Calculated properties

Hf4Zn (I4/mmm)
functional: DFT-r2SCAN
average Bader charge of Hf: 0.35 e
average Bader charge of Zn: -1.17 e

Zr₂NbZn₆ (P6/mmm, hexagonal)
functional: DFT-r2SCAN
average Bader charge of Zr: 1.34 e
average Bader charge of Nb: 0.89 e
average Bader charge of Zn: -0.60 e

Lu₅Ge₃ (P6₃/mcm, hexagonal)
functional: DFT-r2SCAN
average Bader charge of Lu: 1.30 e
average Bader charge of Ge: -2.16 e

FeMo₆Se₈ (P1, triclinic)
functional: DFT-r2SCAN
average Bader charge of Fe: 0.85 e
average Bader charge of Mo: 0.82 e
average Bader charge of Se: -0.72 e

LaMgNi (P6̄2m, hexagonal)
functional: DFT-r2SCAN
average Bader charge of La: 1.09 e
average Bader charge of Mg: 1.20 e
average Bader charge of Ni: -2.29 e

C₅H₁₂ClGaO (P2₁/c, monoclinic)
functional: r2SCAN+rVV10
average Bader charge of Ga: 1.63 e
average Bader charge of H: 0.03 e
average Bader charge of C: -0.01 e
average Bader charge of O: -1.23 e
average Bader charge of Cl: -0.66 e

Ni₅FeO₄(BO₃)₂ (Pmc2₁, orthorhombic)
functional: r2SCAN+U
average Bader charge of Ni: 1.38 e
average Bader charge of Fe: 1.92 e
average Bader charge of B: 2.41 e
average Bader charge of O: -1.36 e

Na2BiAsSe4 (P2/m)
functional: r2SCAN+rVV10
average Bader charge of Na: 0.85 e
average Bader charge of Bi: 1.18 e
average Bader charge of As: 0.71 e
average Bader charge of Se: -0.90 e

Cs3Hg2F7 (I4/mmm)
functional: DFT-r2SCAN
average Bader charge of Cs: 0.92 e
average Bader charge of Hg: 1.30 e
average Bader charge of F: -0.76 e

Ag₄Zn₅Sn (Immm, orthorhombic)
functional: DFT-r2SCAN
average Bader charge of Ag: -0.22 e
average Bader charge of Zn: 0.15 e
average Bader charge of Sn: 0.13 e

Y₂Ni₃Ge (R3̄m, rhombohedral)
functional: DFT-r2SCAN
average Bader charge of Y: 1.51 e
average Bader charge of Ni: -0.76 e
average Bader charge of Ge: -0.74 e

KHgAlBr₄ (Imma, orthorhombic)
functional: r2SCAN+rVV10
average Bader charge of K: 0.88 e
average Bader charge of Hg: -0.01 e
average Bader charge of Al: 2.36 e
average Bader charge of Br: -0.81 e

CaMg₁₄Ti (P6̄m2, hexagonal)
functional: DFT-r2SCAN
average Bader charge of Ca: 1.14 e
average Bader charge of Mg: 0.24 e

Cs₂NiF₆ (Fm3̄m, cubic)
functional: r2SCAN+U
average Bader charge of Cs: 0.94 e
average Bader charge of Ni: 1.87 e
average Bader charge of F: -0.63 e

ordered TiI₀.₅Cl₂.₅ (Amm2, orthorhombic)
functional: r2SCAN+U+rVV10
average Bader charge of Ti: 1.85 e
average Bader charge of I: -0.46 e
average Bader charge of Cl: -0.65 e

Fe5CuAl6 (Cmmm)
functional: DFT-r2SCAN
average Bader charge of Fe: -1.08 e
average Bader charge of Cu: -1.06 e
average Bader charge of Al: 1.08 e